Computed values

compound; system; theory; remark; reactant adsorption energy (negative if bound) [eV]; reaction energy ΔE_r (product relative to isolated reactants) [eV]
a-SiO2 with 2.1 OSiMe3/nm² and 2.1 OH/nm²; etch step (*O)3Si(OSi(CH3)3) + H2O(g) → (*O)2Si(OH)(OSi(CH3)3) + *OH (H2O breaking the Si-O back bond), at the Si that starts bonded to O at 1.59, O at 1.61, O at 1.65 and O at 1.65 Å, whose 1.65 Å bond breaks, 1.45 nm² cell; HSE06-D3(BJ)//r2SCAN+rVV10 with a CCSD(T) cluster correction; "not checked against measurements; one patch of a glass that a learned potential made; one site of one small amorphous model"; -0.31; -0.99